DFT results

* Sr2Mg2Au (C2/c): DFT-r2SCAN product of resistivity and electron mean free path along the least favourable axis 28.0 ×10⁻¹⁶ Ω m²
* C18H16N2S2 (P2_1/c): r2SCAN+rVV10 conduction-band effective mass 4.30 mₑ